Simulation summary

* LaRu3Si7 [R-3c]: r2SCAN colour CIELAB (L*) 73, colour CIELAB (a*) 0.00, colour CIELAB (b*) -1, colour CIELAB (C*) 1
* Sr2AgZn [Amm2]: r2SCAN colour CIELAB (L*) 85, colour CIELAB (a*) -2, colour CIELAB (b*) 9, colour CIELAB (C*) 9
* Ca₄Au₂Bi₅ [P2/m, no. 10]: r²SCAN+rVV10 colour CIELAB (L*) 85, colour CIELAB (a*) -2, colour CIELAB (b*) 10, colour CIELAB (C*) 10
* Co2FeSi [P4/mmm]: r2SCAN colour CIELAB (L*) 78, colour CIELAB (a*) -3, colour CIELAB (b*) 0.00, colour CIELAB (C*) 3
* LaNiAlN [P4/nmm, no. 129]: r2SCAN colour CIELAB (L*) 63, colour CIELAB (a*) 0.00, colour CIELAB (b*) -2, colour CIELAB (C*) 2
* Sr₂Pd₃Ag [R-3m, no. 166]: r2SCAN colour CIELAB (L*) 79, colour CIELAB (a*) -4, colour CIELAB (b*) 6, colour CIELAB (C*) 7
* YbAuSn [Imm2, no. 44]: r2SCAN colour CIELAB (L*) 79, colour CIELAB (a*) -2, colour CIELAB (b*) -1, colour CIELAB (C*) 3
* Y3Mg2RhIr2In [Amm2]: r2SCAN colour CIELAB (L*) 79, colour CIELAB (a*) 0.00, colour CIELAB (b*) -1, colour CIELAB (C*) 1
* TiNbFe2 [P4/mmm]: r2SCAN colour CIELAB (L*) 77, colour CIELAB (a*) 1, colour CIELAB (b*) 1, colour CIELAB (C*) 1
* Zr2Rh2Zn [Immm]: r2SCAN colour CIELAB (L*) 74, colour CIELAB (a*) 3, colour CIELAB (b*) 0.00, colour CIELAB (C*) 3
* YMg₄ [I4/m, no. 87]: r2SCAN colour CIELAB (L*) 84, colour CIELAB (a*) -2, colour CIELAB (b*) 1, colour CIELAB (C*) 2
* Pd₃Te₂ [Ibam, no. 72]: r2SCAN colour CIELAB (L*) 79, colour CIELAB (a*) 2, colour CIELAB (b*) 6, colour CIELAB (C*) 7
* WIrP [Pnma, no. 62]: r2SCAN colour CIELAB (L*) 79, colour CIELAB (a*) 1, colour CIELAB (b*) 1, colour CIELAB (C*) 1
* Ca₂PtZn₂ [C2/m, no. 12]: r2SCAN colour CIELAB (L*) 79, colour CIELAB (a*) -1, colour CIELAB (b*) 1, colour CIELAB (C*) 1
* HfIrPdGa [F-43m]: r2SCAN colour CIELAB (L*) 70, colour CIELAB (a*) -5, colour CIELAB (b*) 1, colour CIELAB (C*) 5
* Ba₂PdAg₃ [Fmmm, no. 69]: r2SCAN colour CIELAB (L*) 75, colour CIELAB (a*) 0.00, colour CIELAB (b*) 7, colour CIELAB (C*) 7